DFT results

| Crystal | Symmetry | Theory | Area-weighted surface energy of the Wulff shape (MLIP-relaxed slabs, no DFT relaxation) [J m⁻²] | Relative area of the predominant {hkl} family on the equilibrium crystal shape (ECS), from MLIP-optimized slabs without DFT reoptimization [%] | Equilibrium morphology flatness from MLFF-optimised slabs without DFT re-optimisation | Wulff shape elongation (MLIP-relaxed slabs, no DFT relaxation) | Equilibrium morphology sphericity (slabs optimised by ML potential, not by DFT) |
|---|---|---|---|---|---|---|---|
| TaNbIr6 | Fm-3m | a learned potential, on slabs that it relaxed and DFT didn't | 3.52 | 59 | 1 | 1 | 0.94 |